Calculated properties

According to PBEsol ΔSCF on r2SCAN geometries, the Va_B-Va_N associate in h-BN (at the measured lattice, charge 0, atom: B with 3 N at 1.45 to 1.54 Å, 2.1 Å from the defect) (remark: such values missed their lab check, which had only other elements) has a core-level B 1s binding-energy shift (relative to the perfect crystal) of 0.84 eV.